CsCl-type CoSi (Pm-3m), Mn substituting for Co, 1 in 16
functional: PBEsol+DMFT
largest screened d-shell local moment in the paramagnetic phase: 0.376 Bohr magnetons
largest equal-time local magnetic moment of any d shell: 1.760 Bohr magnetons